Computed values

Sn4O(PO4)2 [P21/c]
functional: r2SCAN
average QTAIM charge of Sn: 1.47 e
average QTAIM charge of P: 3.87 e
average QTAIM charge of O: -1.51 e

tetragonal intermetallic MnNi3Al4 [P4/mmm]
functional: r2SCAN
average QTAIM charge of Mn: -0.55 e
average QTAIM charge of Ni: -1.92 e
average QTAIM charge of Al: 1.58 e

tetragonal intermetallic CoPt12Sn3 [P4/mmm]
functional: r2SCAN
average QTAIM charge of Co: 0.82 e
average QTAIM charge of Pt: -0.38 e
average QTAIM charge of Sn: 1.24 e

hexagonal barium strontium palladium silicide (BaSrPd4Si2) [P-6m2]
functional: r2SCAN
average QTAIM charge of Ba: 1.26 e
average QTAIM charge of Sr: 1.42 e
average QTAIM charge of Pd: -0.75 e
average QTAIM charge of Si: 0.16 e

CsH2PO4 [P21]
functional: r2SCAN
average QTAIM charge of Cs: 0.92 e
average QTAIM charge of H: 0.67 e
average QTAIM charge of P: 3.87 e
average QTAIM charge of O: -1.53 e

cubic intermetallic TiCrRuAl [F-43m]
functional: r2SCAN
average QTAIM charge of Ti: 1.29 e
average QTAIM charge of Cr: 0.03 e
average QTAIM charge of Ru: -2.62 e
average QTAIM charge of Al: 1.31 e

tetragonal intermetallic FePd2Ag [P4/mmm]
functional: r2SCAN
average QTAIM charge of Fe: 0.77 e
average QTAIM charge of Pd: -0.41 e
average QTAIM charge of Ag: 0.06 e

orthorhombic strontium palladium arsenide (Sr3Pd2As3) [Cmcm]
functional: r2SCAN+rVV10
average QTAIM charge of Sr: 1.41 e
average QTAIM charge of Pd: -0.66 e
average QTAIM charge of As: -0.97 e

tetragonal intermetallic NbPd8 [I4/mmm]
functional: r2SCAN
average QTAIM charge of Nb: 1.61 e
average QTAIM charge of Pd: -0.20 e

orthorhombic Cu3TiTe2S2 [Cmm2]
functional: r2SCAN
average QTAIM charge of Cu: 0.34 e
average QTAIM charge of Ti: 1.56 e
average QTAIM charge of Te: -0.40 e
average QTAIM charge of S: -0.88 e

orthorhombic thallium cerium manganese sulfide (TlCeMnS3) [Pnma]
functional: r2SCAN
average QTAIM charge of Tl: 0.61 e
average QTAIM charge of Ce: 1.90 e
average QTAIM charge of Mn: 1.16 e
average QTAIM charge of S: -1.22 e

triclinic Na2V(SO4)F3 [P-1]
functional: r2SCAN+U
average QTAIM charge of Na: 0.91 e
average QTAIM charge of V: 2.11 e
average QTAIM charge of S: 4.08 e
average QTAIM charge of O: -1.42 e
average QTAIM charge of F: -0.77 e